We ran RPBE on Ge diffusion along the Σ5(310)[001] STGB in fcc Rh (remark: the same calculation in r2SCAN missed its lab check) and found that its energy of the segregated solute minus that at its most stable site in bulk Rh is -0.58 eV.